PBEsol run on Ca3Bi2 in R-3c, on the lattice of Sr3Bi2 finished: electron band mass = 0.09 m0
RPA@r2SCAN run on Ce2Co2SiGeH2 in P4mm (remark: doubtful: it includes the strain energy of another functional's geometry) finished: heat of formation = -0.60 eV/atom
HSE06 run on calcium pyrotantalate (Ca2Ta2O7) in Fd-3m, #227, (001) in-plane biaxial strain of +2% finished: computed Eg (direct) = 3.676 eV, hole conductivity effective mass (directional harmonic mean) = 1.728 m0, strain energy = 9.649 meV per atom, direction-averaged in-plane stress σip (positive for tension) = 6.106 GPa
PET-OMat-S (machine-learned potential) run on La2Mn2CSi2 in C2/m (remark: without LO-TO splitting) finished: ω_max(Γ) = 745 cm-1
PBEsol run on BaSiH6 in Fm-3m, #225 finished: electron band mass = 0.41 m0
r2SCAN run on TlLaSeTe in P-6m2, #187 finished: c13 = 24.42 GPa, c33 = 53.52 GPa, c44 = 16.07 GPa, Poisson's ratio (Voigt–Reuss–Hill average) = 0.303, vL (polycrystal) = 2.982 km s⁻¹, isotropic aggregate VS = 1.586 km s⁻¹
PBEsol run on Sc4Sr3O9 in R3, #146 (remark: doubtful) finished: hole conductivity effective mass (directional harmonic mean) = 1.338 m0
PET-OMAD-S (machine-learned potential) run on HgSn2Cd2Te5 in P-1, #2, P-1 atomic arrangement with 44% mixed pairs finished: heat of formation = -0.25 eV/atom